[r²SCAN+rVV10//rev-vdW-DF2] O2 adsorbed on a Ru(10-15) slab already carrying 2.4 Me-amd per nm², 1.69 nm² cell, Me-amd: N,N'-dimethylacetamidinate (remark: the same calculation in rev-vdW-DF2 missed its lab check on clean surfaces; an adsorbed state may be short-lived; it may split as it lands; the clean surface's cell may differ in width): adsorption energy relative to that on the clean surface (positive = destabilized) = 0.29 eV